DFT results

bare Rh(111) surface, O atom (in H2O; bonded to 2 H, and to Rh of the surface) of reacted H2O2 (split into O (on Rh) and H2O (on Rh)), coverage 1.01 per nm² by r2SCAN+rVV10 (remark: other products may be lower) => O–H bond length 0.97 Å, O–Rh(surf) bond length 2.25 Å, height above the topmost non-hydrogen atom of the adsorbate-free surface 2.3 Å